Simulation summary

formula & space group & system & method & distance from Sc to its nearest atom (in the bulk, charge 0) [Å] & Löwdin charge of Sc (in the bulk, charge 0) [e] & relaxation volume (in the bulk, charge 0) [Å³] \\
\hline
AlN & No. 186 & scandium on the aluminum sublattice at a threading mixed dislocation with b = 1/3⟨11-23⟩, slip vector 1/3⟨11-23⟩, slip plane (1-100), line sense [0001], minimum-energy core found, single defect in a cell 10.0 Å long along the line & DFT-r2SCAN & 2.04 & 1.18 & 7.1 \\